First-principles data

[PBEsol] Sr-Rh-Cu compound Sr3Rh7Cu2 [R-3m], pressurized to 10 GPa: DOS near EF (about ±0.4 eV) = 1.083 states/eV per atom
[HSE06] CaAgZnSi2 [C2]: DOS near EF (about ±0.4 eV) = 0.172 states/eV per atom
[r2SCAN] V-Co-Ga compound VCo5Ga6 [Immm]: DOS near EF (about ±0.4 eV) = 0.469 states/eV per atom, spin polarization ratio near the Fermi energy = 7.12 %, largest local magnetic moment (spin contribution) = 1.689 μ_B
[PBEsol] Pb4Zn3Se7 [R3m], at 2 GPa: DOS near EF (about ±0.4 eV) = 0.104 states/eV per atom